{"formula": "α-cristobalite SiO2(101) with 4.9 single silanols per nm²", "case": "reaction O-Ni(dmap)* + H2O → O-Ni(OH)* + Hdmap (co-reactant's ligand exchange; following O-H* + Ni(dmap)2 → O-Ni(dmap)* + Hdmap; the grafted Ni is bonded to one O of the surface; dmap = 1-dimethylamino-2-propoxo), 1.63 nm² cell", "xc": "transition-state theory on rev-vdW-DF2//r2SCAN+rVV10", "remark": "r2SCAN+rVV10 missed its lab check on barriers; a higher saddle may lie on the way; the products lie above the transition state; the reference surface isn't in its lowest form; the reference surface relaxed to a lower form", "base-10 logarithm of the rate constant (s⁻¹) at 100 °C, with the adsorbed state as the initial state": 6.9, "base-10 logarithm of the rate constant (s⁻¹) at 200 °C, with the adsorbed state as the initial state": 8.1, "base-10 logarithm of the rate constant (s⁻¹) at 300 °C, with the adsorbed state as the initial state": 8.9, "base-10 logarithm of the rate constant (s⁻¹) at 400 °C, with the adsorbed state as the initial state": 9.4}